According to r2SCAN+rVV10, the etch step NF3(g) → 3 F (each on 1 Si) + N (on 1 N), with the surface's Si-N parted (NF3 breaking its N-F bond) on clean (0001) face of beta-Si3N4 (1.50 nm² surface cell) (remark: the surface is metastable, as it has a lower form; charges from the smooth valence density) has a combined Bader charge of the atoms originally in the gas phase, with the products still adsorbed of -2.24 e.
At the r2SCAN+rVV10 level, the etch step (*O)3SiF + ClF3(g) → (*O)2SiF2 + *OClF2 (ClF3 breaking the Si-O back bond) on SiO2(101) (α-cristobalite, 4.9 F/nm²) (1.63 nm² surface cell) (remark: charges from the smooth valence density) shows a q_Bader(TS) summed over the atoms from the gas of -0.20 e.